Sn<sub>2</sub>Ge<sub>3</sub>Se<sub>2</sub>Te<sub>3</sub> (Imm2, orthorhombic), +3% uniaxial strain along [001]
functional: r²SCANh
calculated band gap: 0.38 eV

Ti<sub>2</sub>Ba<sub>3</sub>O<sub>7</sub> (Imm2, orthorhombic)
functional: hybrid DFT (HSE06)
calculated band gap: 3.57 eV

L12 Ir<sub>3</sub>Ti (Pm-3m, cubic), at 2 GPa
functional: HISS+SOC
calculated band gap: 0.00 eV

TiMo<sub>2</sub>Hf<sub>2</sub>O<sub>10</sub> (R3m, rhombohedral)
functional: DFT (PBEsol)
calculated band gap: 0.17 eV